First-principles data

Compound, Symmetry, Case, Functional, Result
FeB-type lanthanum monosilicide, "Pnma, #62", "(001)-oriented surface, 8.9 Å film", PBE+D3(BJ), average DOS within approximately ±0.2 eV of the Fermi level 0.949 states/eV per atom
PdNi₂, "P-3m1, #164", "(11-20)-oriented surface, 4.0 Å film", DFT-PBE, average DOS within approximately ±0.2 eV of the Fermi level 1.661 states/eV per atom; electron spin polarization in an energy window around EF -74.65 %; maximum site-projected spin moment 0.900 Bohr magnetons
In2NP, P3m1, "(11-20) surface, 7.8 Å film", hybrid DFT (HSE06), computed minimum direct band gap 1.237 eV
Rb₂SbCl₆, "Fm-3m, #225", "(111)-oriented surface, 11.7 Å film", DFT (r2SCAN), average distance from each atom to its closest neighbor 2.738 angstrom; slab thickness d between the centres of the outermost atoms 8.762 angstrom; minimum interatomic distance 2.511 angstrom